DFT-r2SCAN gives calcium indate in No. 227 a shear modulus (Hill average) of 40.22 GPa, a Young's modulus (Hill average) of 109.8 GPa, an elastic constant C11 of 165.2 GPa, an elastic constant C12 of 121.6 GPa and an elastic constant C44 of 60.59 GPa. MACE-MPA-0 (machine-learned potential) predicts that Mg2YTaO6 in No. 146 has a shear modulus (Hill average) of 75.18 GPa, a Young's modulus (Hill average) of 191.1 GPa, an elastic constant C11 of 251.7 GPa, an elastic constant C12 of 100.5 GPa, an elastic constant C13 of 79.41 GPa and an elastic constant C33 of 230.6 GPa. SevenNet-0 (machine-learned potential) gives NaMoW2Se3 in No. 11 a shear modulus (Hill average) of 13.72 GPa, a Young's modulus (Hill average) of 36.30 GPa, a Poisson's ratio (Hill average) of 0.323, a longitudinal speed of sound in a polycrystal of 2.564 km/s, a transverse speed of sound in a polycrystal of 1.312 km/s and an elastic Debye temperature of 157.3 K. PET-OMAD-S (machine-learned potential) predicts that Nb2Ru in No. 139 has a shear modulus (Hill average) of 56.14 GPa, a Young's modulus (Hill average) of 154.4 GPa, an elastic constant C11 of 270.9 GPa, an elastic constant C12 of 201.4 GPa, an elastic constant C13 of 153.6 GPa and an elastic constant C33 of 296.6 GPa. PET-OMat-S (machine-learned potential) gives MnAlB in No. 12 a shear modulus (Hill average) of 108.0 GPa, a Young's modulus (Hill average) of 262.9 GPa, a Poisson's ratio (Hill average) of 0.217, a longitudinal speed of sound in a polycrystal of 7.819 km/s, a transverse speed of sound in a polycrystal of 4.699 km/s and an elastic Debye temperature of 706.7 K. PET-OMat-S (machine-learned potential) predicts that PuPd3C in No. 221 has a shear modulus (Hill average) of 13.66 GPa, a Young's modulus (Hill average) of 39.79 GPa, an elastic constant C11 of 209.8 GPa, an elastic constant C12 of 125.4 GPa, an elastic constant C44 of 4.85 GPa and a Poisson's ratio (Hill average) of 0.457. PET-OMat-S (machine-learned potential) predicts that SmTi2AlN in No. 123 has a shear modulus (Hill average) of 59.72 GPa, a Young's modulus (Hill average) of 153.0 GPa, an elastic constant C11 of 208.1 GPa, an elastic constant C12 of 117.8 GPa, an elastic constant C13 of 40.17 GPa and an elastic constant C33 of 239.7 GPa. PET-OMAD-S (machine-learned potential) gives MoNbAs3 in No. 12 a shear modulus (Hill average) of 52.78 GPa, a Young's modulus (Hill average) of 135.2 GPa, a Poisson's ratio (Hill average) of 0.281, a longitudinal speed of sound in a polycrystal of 4.739 km/s, a transverse speed of sound in a polycrystal of 2.616 km/s and an elastic Debye temperature of 332.3 K.